We ran r2SCAN+U shifted to the HSE06 gap on Mg30CoFeO32 (space group P4/mmm) and found that its direct absorption onset at α = 1 μm⁻¹ is 4.90 eV, its computed excess of the optical onset over the energy gap is 1.65 eV, its direct absorption onset at α = 10 μm⁻¹ is 5.32 eV, its α_dir(589 nm) is 0.00 per μm and its limiting efficiency of a 0.5-micrometre-thick solar cell based on the direct absorption spectrum is 0.0 %. We ran r2SCAN shifted to the HSE06 gap on MgAlON (space group Pca2_1) and found that its direct absorption onset at α = 1 μm⁻¹ is 4.44 eV, its computed excess of the optical onset over the energy gap is 0.11 eV, its direct absorption onset at α = 10 μm⁻¹ is 5.67 eV, its α_dir(589 nm) is 0.00 per μm and its limiting efficiency of a 0.5-micrometre-thick solar cell based on the direct absorption spectrum is 0.0 %. When PbAl2I2Br6 (space group C2/m) is calculated with r2SCAN+rVV10 shifted to the HSE06 gap, the direct absorption onset at α = 1 μm⁻¹ is 4.10 eV, the computed excess of the optical onset over the energy gap is 0.13 eV, the direct absorption onset at α = 10 μm⁻¹ is 4.60 eV, the α_dir(589 nm) is 0.00 per μm and the limiting efficiency of a 0.5-micrometre-thick solar cell based on the direct absorption spectrum is 0.0 %. When CsPuSnF6 (space group P1) is calculated with r2SCAN shifted to the HSE06 gap, the direct absorption onset at α = 1 μm⁻¹ is 3.99 eV, the computed excess of the optical onset over the energy gap is 0.25 eV, the direct absorption onset at α = 10 μm⁻¹ is 7.08 eV, the α_dir(589 nm) is 0.00 per μm and the limiting efficiency of a 0.5-micrometre-thick solar cell based on the direct absorption spectrum is 0.1 %. When C7H5F2NO2 (space group P2_12_12_1) is calculated with r2SCAN+rVV10 shifted to the HSE06 gap, the direct absorption onset at α = 1 μm⁻¹ is 4.92 eV, the computed excess of the optical onset over the energy gap is 0.06 eV, the direct absorption onset at α = 10 μm⁻¹ is 4.92 eV, the α_dir(589 nm) is 0.00 per μm and the limiting efficiency of a 0.5-micrometre-thick solar cell based on the direct absorption spectrum is 0.0 %. We ran r2SCAN shifted to the HSE06 gap with spin–orbit coupling on Fr3Na2F5 (space group I4/mmm) and found that its direct absorption onset at α = 1 μm⁻¹ is 6.90 eV, its computed excess of the optical onset over the energy gap is 0.56 eV, its direct absorption onset at α = 10 μm⁻¹ is 7.99 eV, its α_dir(589 nm) is 0.00 per μm and its limiting efficiency of a 0.5-micrometre-thick solar cell based on the direct absorption spectrum is 0.0 %. When PdGa2Br8 (space group C2/m) is calculated with r2SCAN+rVV10 shifted to the HSE06 gap, the direct absorption onset at α = 1 μm⁻¹ is 2.77 eV, the computed excess of the optical onset over the energy gap is 0.13 eV, the direct absorption onset at α = 10 μm⁻¹ is 3.27 eV, the α_dir(589 nm) is 0.00 per μm and the limiting efficiency of a 0.5-micrometre-thick solar cell based on the direct absorption spectrum is 6.9 %. We ran r2SCAN+rVV10 shifted to the HSE06 gap on K2La2US6 (space group C2/m) and found that its direct absorption onset at α = 1 μm⁻¹ is 3.54 eV, its computed excess of the optical onset over the energy gap is 0.73 eV, its direct absorption onset at α = 10 μm⁻¹ is 4.53 eV, its α_dir(589 nm) is 0.00 per μm and its limiting efficiency of a 0.5-micrometre-thick solar cell based on the direct absorption spectrum is 2.4 %.